Computed values

Calculations on Sr2CaBi2 [Cmc21] (+3% biaxial strain in the (001) plane) with r2SCAN (remark: doubtful: it relaxed to a cell whose proportions differ from the given one's by over 8%) yield a mean atomic volume of 39.1 Å^3/atom.